Simulation summary

We ran r2SCAN on r2SCAN+rVV10 geometries on a surface Zn atom (bonded to 3 O, and to F of the adsorbate; 1.4 Å below the adsorbate-free surface's top heavy atom) beside reacted NF3 (split into FNO (with O from the slab, with no bond to the surface), F (on Ga and Zn) and F (on Ga)) on OH-terminated amorphous InGaZnO₄ (6.9 OH nm⁻²) (surface coverage 0.86 nm⁻²) (remark: one small patch, and a learned potential made the glass; the surface is metastable, as it has a lower form; other products may be lower) and found that its Bader charge on Zn in the ground state is 1.34 e and its final-state Bader charge of Zn, including the core-hole charge is 1.95 e.
We ran r2SCAN on r2SCAN+rVV10 geometries on a surface Zn atom (bonded to 3 O, and to Cl of the adsorbate; 1.3 Å below the adsorbate-free surface's top heavy atom) beside intact adsorbed MoO2Cl2 on hydroxyl-covered wurtzite-type ZnO(0001) bearing 5.6 bridge-bonded OH groups per square nanometer (surface coverage 0.92 nm⁻²) (remark: the slab has an unscreened polarization field; partly dissociated, with a bond stretched by over 18%; a bond of the surface opens) and found that its Bader charge on Zn in the ground state is 1.25 e and its final-state Bader charge of Zn, including the core-hole charge is 1.83 e.